DFT results

PdSiTe (space group F-43m) | AM05 | theoretical bandgap energy: 0.00 eV
C3Si5 (space group I-42m), +3% uniaxial strain along [001] | AM05 (remark: doubtful: the gap is so narrow that the bands may be crossed or inverted) | theoretical bandgap energy: 0.14 eV
Sc2MnNiAu8 (space group I4/mmm) | HSE | theoretical bandgap energy: 0.00 eV
Cs2NaCdF6 (space group Fm-3m), +1.2% biaxial strain in the (001) plane | rSCAN | theoretical bandgap energy: 0.00 eV
C2SiTi (space group P-4m2), -2% uniaxial strain along [001] | HSE | theoretical bandgap energy: 1.16 eV
InZnZr2 (space group I4/mmm) | r2SCAN+SOC | theoretical bandgap energy: 0.00 eV
BaSrZnAs2 (space group Cmc21) | rev-vdW-DF2 | theoretical bandgap energy: 0.37 eV
As2Mg2O8Sr (space group R-3) | DD-r2SCANH | theoretical bandgap energy: 7.47 eV